CaMnTi2O6 in P42mc, tetragonal, at 600 K; r2SCAN+U; third- to second-order force ratio F3/F2 in percent at classical thermal displacements: 20; % of heat-carrying phonon scattering from 4ph processes: 15; wave-like tunneling share of κL in percent: 57